DFT results

At the ωB97M-V/SMD//B3LYP-D4 level, the aqueous cleavage of the Si-C bond of Si(OH)3-CH3 (a cluster model of a low-k organosilicate) by OH⁻ (no further explicit waters, etchant at 1 mol/L, associative path) (remark: this method missed its lab check; with so few waters the separated reactants lie too high, so the etchant seems too reactive) shows a ΔE_elec of the reactant complex vs. separated reactants of -75.7 kJ/mol, an Eel(TS1, Si-O formation) − Eel(separated reactants) of -26.8 kJ/mol, an electronic energy of the adduct intermediate relative to the separated reactants of -56.8 kJ/mol, an electronic energy of TS2 (Si-C bond cleavage and H transfer) relative to the separated reactants of 36.6 kJ/mol and an electronic energy of the product complex relative to the isolated reactants of -157.4 kJ/mol. According to harmonic transition-state theory on rev-vdW-DF2, the reaction COH* → OH* + C* on Rh(100) (remark: this method missed its lab check on barriers) has a decadic logarithm of the forward rate coefficient in s⁻¹ at 200 °C of 0.5, a decadic logarithm of the forward rate coefficient in s⁻¹ at 300 °C of 2.5, a decadic logarithm of the forward rate coefficient in s⁻¹ at 400 °C of 4.0 and a lg(k_rev/s⁻¹) at 300 °C, site-normalised, unit coverages of -0.5. At the r2SCAN+rVV10 level, the reaction Ge-Se + HF → Ge-F + H-Se of one molecule with one Ge-Se bond in GeSe2 glass (Ge–Se site (2.4 Å, chosen for a low product energy), reactant complex: attacked Ge bonded to 4 Se, leaving Se to 2 Ge, angle 79° relative to the bond) (remark: a learned potential made the glass) shows an interatomic distance from the attacked Ge center to the leaving-group Se of 2.42 Å, a distance between the attacked Ge and the F of the molecule of 3.50 Å, a distance between the F of the molecule and the transferred H of 0.95 Å and an interatomic distance between the departing Se and the migrating H of 2.35 Å. According to r2SCAN on HSE06 geometries, the B(Ga)-Cd(Ga) associate in gallium nitride (charge 0, spin 1/2, about C1 symmetry, nucleus: B with 4 N at 1.61 to 1.67 Å, part of the defect, 1.61 Å from the atom with the most spin) (remark: in a test radical the isotropic part was over 25% off the all-electron value) has an isotropic component of the boron-11 hyperfine interaction of -20.3 MHz and a ¹¹B anisotropic hyperfine constant b (A∥ = a + 2b) of 1.54 MHz. According to DD-PBE0 on HSE06 geometries, the O(N)-V(N) associate in c-boron nitride (charge +1, spin 1/2, about Cs symmetry, nucleus: O with 3 B at 1.54 to 1.55 Å, part of the defect, 2.27 Å from the atom with the most spin) (remark: this charge is never the stable one) has an a_iso(¹⁷O) of -35.5 MHz, an anisotropic ¹⁷O hyperfine coupling constant b (A∥ = a + 2b) of -4.95 MHz, an oxygen-17 quadrupole coupling constant (QCC) of 6.70 MHz and a net unpaired spin inside the atomic Voronoi polyhedron of 0.034 electrons. According to transition-state theory on RPBE, a tantalum adatom on iron (100) (remark: the same calculation in r2SCAN+rVV10 missed its lab check on barriers; the prefactor is assumed, and may be tenfold off) has a surface exchange rate per path for the adatom at 25 °C of 19 s⁻¹, a surface exchange rate per path for the adatom at 100 °C of 2900 s⁻¹, a surface exchange rate per path for the adatom at 250 °C of 900000 s⁻¹ and a surface exchange rate per path for the adatom at 400 °C of 2.2e+07 s⁻¹. At the PBEsol on HSE06 geometries level, a C dangling bond (backed by three Si) with P in place of the C (charge 0; 0.3 Å into the 4H-SiC from the interface at the C face (000-1) of 4H-SiC; nearest its centre are P at 0.0 Å, Si at 2.2 Å and Si at 2.2 Å) in a stack of SiO2/4H-SiC (polar faces) (remark: atoms' shifts narrowly missed their lab check; one small model of the interface) shows an average initial-state Si 2p BE shift due to the defect for 3 atoms 2.2 Å from its center of 0.01 eV, a defect-induced initial-state O 1s binding-energy shift for one atom 3.1 Å from the defect center (lower-valued of 2 site types at that distance) of -0.13 eV, a defect-induced O 1s XPS binding energy shift in the initial-state approximation, averaged over the 2 atoms forming the higher-valued of 2 sets located 3.1 Å from the center of the defect of -0.07 eV, an average initial-state C 1s BE shift due to the defect for 3 atoms 3.1 Å from its center of -0.02 eV, an average initial-state C 1s BE shift due to the defect for 3 atoms 3.2 Å from its center of -0.03 eV and a defect-induced initial-state ΔEB(O 1s) for one atom at a distance of 3.2 Å from the defect center of -0.05 eV. At the optB86b-vdW on r2SCAN geometries level, the point defect Cd(i) in nickel monosilicide in Pnma (remark: not checked against measurements; it pushes an atom of Ni off its site) shows an E_sol(Cd) vs. bulk Cd of 3.39 eV.